Computed values

PtNiSi2 in Pmn21, No. 31 by DFT-PBEsol => volume 13.4 Å³ per atom
ScMn4O8 in P63mc, No. 186 by PBE+U => magnetic moment 1.15 μB per atom
K2SnSe3 in P-1, No. 2 by DFT-PBEsol => volume 32.9 Å³ per atom
ordered Al0.5Ga0.5As in Pmn21, No. 31 by DFT (LDA) => volume 22.3 Å³ per atom
MoReTe4 in P-6m2, No. 187, P = 2 GPa by hybrid DFT (HSE06) => magnetic moment 0.17 μB per atom
CaSc2HfO6 in P4/mmm, No. 123 by PW91 => calculated smallest direct gap 1.754 eV
ScN in P63/mmc, No. 194, relaxed from P63/mmc by MACE-MPA-0 (machine-learned potential) => formation energy -1.68 eV per atom; vs experimental value: ScN (Fm-3m): formation enthalpy = -68 kcal/mol, or -1.47 eV/atom (298 K)
LaTiNS2 in I212121, No. 24 by DFT-PBEsol => volume 17.5 Å³ per atom